Calculations on orthorhombic SrFe<sub>5</sub>As<sub>3</sub> (space group Cmcm) with DFT (r2SCAN) yield a minimum Fe–As interatomic distance of 2.42 angstrom, a first-neighbor distance r(Fe–Fe) of 2.44 angstrom and a minimum Sr–As interatomic distance of 3.12 angstrom.

Calculations on FePaAsO5 (space group C2/c) with r2SCAN+U yield a minimum As–O interatomic distance of 1.73 angstrom, a minimum Fe–O interatomic distance of 1.93 angstrom and a minimum Pa–O interatomic distance of 2.16 angstrom.

Calculations on orthorhombic NaTl<sub>2</sub>CdCl<sub>5</sub> (space group Cmc2<sub>1</sub>) with r2SCAN+rVV10 yield a minimum Na–Cl interatomic distance of 2.59 angstrom, a minimum Cd–Cl interatomic distance of 2.61 angstrom and a minimum Tl–Cl interatomic distance of 3.06 angstrom.

With DFT (r2SCAN), we obtain for CuZnF5 (space group P21/c) a minimum Cu–F interatomic distance of 1.86 angstrom and a minimum Zn–F interatomic distance of 1.91 angstrom.

With DFT (r2SCAN), we obtain for cubic CoNiCuGa (space group F-43m) a minimum Co–Cu interatomic distance of 2.47 angstrom, a minimum Ni–Cu interatomic distance of 2.47 angstrom and a minimum Ni–Ga interatomic distance of 2.47 angstrom.

Calculations on orthorhombic Mg<sub>6</sub>Au<sub>5</sub>Zn (space group Immm) with DFT (r2SCAN) yield a minimum Mg–Au interatomic distance of 2.77 angstrom and a minimum Mg–Zn interatomic distance of 2.86 angstrom.

With DFT (r2SCAN), we obtain for LaRhAu2 (space group I4/mmm) a first-neighbor distance r(Au–Au) of 2.85 angstrom and a minimum La–Rh interatomic distance of 2.85 angstrom.

With DFT (r2SCAN), we obtain for orthorhombic Sr<sub>5</sub>In<sub>2</sub>Ga (space group Pbam) a minimum Sr–Ga interatomic distance of 3.19 angstrom and a minimum Sr–In interatomic distance of 3.47 angstrom.

Calculations on monoclinic Sc<sub>3</sub>AsTe (space group P2<sub>1</sub>/m) with DFT (r2SCAN) yield a minimum Sc–As interatomic distance of 2.69 angstrom and a minimum Sc–Te interatomic distance of 2.99 angstrom.

With DFT (r2SCAN), we obtain for orthorhombic Mn<sub>3</sub>Ir<sub>5</sub> (space group Cmmm) a minimum Mn–Ir interatomic distance of 2.66 angstrom and a first-neighbor distance r(Ir–Ir) of 2.68 angstrom.

With DFT (r2SCAN), we obtain for monoclinic Ag<sub>2</sub>AlCr<sub>2</sub>S<sub>6</sub> (space group C2/m) a minimum Cr–S interatomic distance of 2.33 angstrom, a minimum Ag–S interatomic distance of 2.36 angstrom and a minimum Al–S interatomic distance of 2.37 angstrom.

Calculations on orthorhombic Cs<sub>2</sub>CaZnAs<sub>2</sub> (space group Ibam) with r2SCAN+rVV10 yield a minimum Zn–As interatomic distance of 2.64 angstrom, a minimum Ca–As interatomic distance of 2.90 angstrom and a minimum Cs–As interatomic distance of 3.47 angstrom.

With r2SCAN+rVV10, we obtain for SnSb4Te7 (space group P21/m) a minimum Sb–Te interatomic distance of 2.82 angstrom and a minimum Sn–Te interatomic distance of 2.94 angstrom.

With DFT (r2SCAN), we obtain for monoclinic K<sub>2</sub>Ca<sub>2</sub>PoO<sub>6</sub> (space group C2/m) a minimum Po–O interatomic distance of 2.06 angstrom, a minimum Ca–O interatomic distance of 2.35 angstrom and a minimum K–O interatomic distance of 2.74 angstrom.

Calculations on orthorhombic Ag<sub>3</sub>Al<sub>5</sub> (space group Amm2) with DFT (r2SCAN) yield a minimum Ag–Al interatomic distance of 2.71 angstrom and a first-neighbor distance r(Al–Al) of 2.74 angstrom.

Calculations on monoclinic Tl<sub>3</sub>Sc<sub>2</sub>PuTe<sub>6</sub> (space group C2/m) with r2SCAN+rVV10 yield a minimum Sc–Te interatomic distance of 2.95 angstrom, a minimum Pu–Te interatomic distance of 3.10 angstrom and a minimum Tl–Te interatomic distance of 3.35 angstrom.

With DFT (r2SCAN), we obtain for orthorhombic SrHf<sub>2</sub>F<sub>11</sub> (space group Ibam) a minimum Hf–F interatomic distance of 2.00 angstrom and a minimum Sr–F interatomic distance of 2.49 angstrom.

With r2SCAN+rVV10, we obtain for triclinic VS<sub>2</sub>I<sub>2</sub> (space group P-1) a first-neighbor distance r(S–S) of 1.99 angstrom, a minimum V–S interatomic distance of 2.39 angstrom and a minimum V–I interatomic distance of 2.85 angstrom.

Calculations on orthorhombic ZrTiNi<sub>2</sub> (space group Amm2) with DFT (r2SCAN) yield a first-neighbor distance r(Ni–Ni) of 2.57 angstrom, a minimum Ti–Ni interatomic distance of 2.57 angstrom and a minimum Zr–Ni interatomic distance of 2.61 angstrom.

Calculations on rhombohedral NpIBrF (space group R3m) with r2SCAN+rVV10 yield a minimum Np–F interatomic distance of 2.42 angstrom, a minimum Np–Br interatomic distance of 3.08 angstrom and a minimum I–F interatomic distance of 3.27 angstrom.

Calculations on cubic NpN<sub>2</sub> (space group Fm-3m) with DFT (r2SCAN) yield a minimum Np–N interatomic distance of 2.26 angstrom.

Calculations on rhombohedral Hf<sub>3</sub>Zr<sub>3</sub>TaN<sub>8</sub> (space group R-3m) with DFT (r2SCAN) yield a minimum Ta–N interatomic distance of 2.14 angstrom, a minimum Hf–N interatomic distance of 2.23 angstrom and a minimum Zr–N interatomic distance of 2.29 angstrom.

With DFT (r2SCAN), we obtain for monoclinic Sc<sub>8</sub>RhAg<sub>2</sub> (space group C2/m) a minimum Sc–Rh interatomic distance of 2.66 angstrom and a minimum Sc–Ag interatomic distance of 2.70 angstrom.

Calculations on monoclinic HgPuRuO<sub>6</sub> (space group C2/c) with r2SCAN+U yield a minimum Ru–O interatomic distance of 1.93 angstrom, a minimum Pu–O interatomic distance of 2.10 angstrom and a minimum Hg–O interatomic distance of 2.11 angstrom.

With DFT (r2SCAN), we obtain for orthorhombic GdRhO<sub>3</sub> (space group Pnma) a minimum Rh–O interatomic distance of 2.04 angstrom and a minimum Gd–O interatomic distance of 2.25 angstrom.

Calculations on triclinic ZnCo(HPO<sub>3</sub>)<sub>2</sub>·5H<sub>2</sub>O (space group P-1) with r2SCAN+U yield a minimum H–O interatomic distance of 0.97 angstrom, a minimum H–P interatomic distance of 1.41 angstrom, a minimum P–O interatomic distance of 1.50 angstrom, a minimum Zn–O interatomic distance of 1.95 angstrom and a minimum Co–O interatomic distance of 2.01 angstrom.

Calculations on tetragonal Nb<sub>2</sub>VRu (space group P4/mmm) with DFT (r2SCAN) yield a minimum Nb–Ru interatomic distance of 2.73 angstrom and a minimum Nb–V interatomic distance of 2.73 angstrom.

With r2SCAN+rVV10, we obtain for CaGeSe2 (space group Pmn21) a minimum Ge–Se interatomic distance of 2.64 angstrom and a minimum Ca–Se interatomic distance of 2.90 angstrom.

With DFT (r2SCAN), we obtain for Hf2RuIr (space group P4/mmm) a minimum Hf–Ir interatomic distance of 2.81 angstrom and a minimum Hf–Ru interatomic distance of 2.81 angstrom.

With r2SCAN+rVV10, we obtain for Cs3Bi3SnS8 (space group R-3m) a minimum Sn–S interatomic distance of 2.61 angstrom, a minimum Bi–S interatomic distance of 2.82 angstrom and a minimum Cs–S interatomic distance of 3.45 angstrom.

With DFT (r2SCAN), we obtain for monoclinic RbMg(CO<sub>3</sub>)<sub>2</sub> (space group C2/c) a minimum C–O interatomic distance of 1.27 angstrom, a minimum Mg–O interatomic distance of 2.01 angstrom and a minimum Rb–O interatomic distance of 2.78 angstrom.

Calculations on trigonal Rb<sub>3</sub>GdSb<sub>2</sub>O<sub>6</sub> (space group P-3m1) with DFT (r2SCAN) yield a minimum Sb–O interatomic distance of 1.94 angstrom, a minimum Gd–O interatomic distance of 2.31 angstrom and a minimum Rb–O interatomic distance of 3.01 angstrom.